Task: estimate the PET-MAD-S 1.6 (machine-learned potential) result for Pd4Cd3Ag2 [Immm].
Answer: average volume per atom 16.8 A^3/atom

Q: What does rev-vdW-DF2 give for OCl2 [I4_1/amd] (at a pressure of 2 GPa)?
A: The average volume per atom is 18.6 A^3/atom.

Task: estimate the DFT (r2SCAN) result for TaRuPd4 [F-43m].
Answer: average volume per atom 15.6 A^3/atom

Task: estimate the hybrid DFT (HSE06) result for CsRbAgBi [Ama2].
Answer: average volume per atom 43.1 A^3/atom